DFT results

When Mg2ZrTiO6 (P4/mmm) is calculated with rigid-ion Morse (force field) (remark: without LO-TO splitting), the maximum zone-center phonon frequency (no LO-TO splitting) is 1074 cm⁻¹.